DFT results

crystal  space group  functional  result
Ni2Sb2Sm  P4/nmm  r2SCAN+rVV10  calculated density 8.83 g/cm3; ΔE vs. competing phases 20 meV per atom; N(E_F) 0.39 per eV per atom
GeSb3Se6  R3  vdW-DF-cx  calculated density 5.54 g/cm3; ΔE vs. competing phases 118 meV per atom; N(E_F) 0.41 per eV per atom
C3Lu2Mo2  C2/m  DFT-r2SCAN  calculated density 9.78 g/cm3; ΔE vs. competing phases 44 meV per atom; cohesion energy 6.56 eV per atom; N(E_F) 0.29 per eV per atom
Cd2Se3Zn  Cc  r2SCAN+rVV10  calculated density 5.56 g/cm3; ΔE vs. competing phases 5 meV per atom; cohesion energy 2.83 eV per atom
B20 GeRu  -  DFT-r2SCAN  calculated density 10.08 g/cm3; ΔE vs. competing phases 8 meV per atom; cohesion energy 5.34 eV per atom
potassium hexafluororuthenate(V)  R-3m  DFT-r2SCAN  calculated density 3.54 g/cm3; ΔE vs. competing phases -153 meV per atom; cohesion energy 3.93 eV per atom
Nb2SSe2  P21/m  DFT-r2SCAN  calculated density 6.28 g/cm3; ΔE vs. competing phases 38 meV per atom; cohesion energy 5.28 eV per atom; N(E_F) 0.37 per eV per atom
Pd7InGa2  I4/mmm  r2SCAN+rVV10  calculated density 10.40 g/cm3; ΔE vs. competing phases 74 meV per atom; cohesion energy 4.51 eV per atom; N(E_F) 0.22 per eV per atom